Simulation summary

Calculations on the third transition state in the aqueous cleavage of the B-N bond of B(NH2)2-NHB(NH2)2 (a cluster model of boron nitride) by OH⁻ (3 further explicit waters, etchant at 1 mol/L, associative path; at this point: B-N breaks) with ωB97M-V/SMD//B3LYP-D4 yield a WBI(B–N_leaving) of 0.28, an IAO charge on the central B atom of 0.79 e and an intrinsic atomic orbital (IAO) charge of the departing nitrogen of -0.78 e.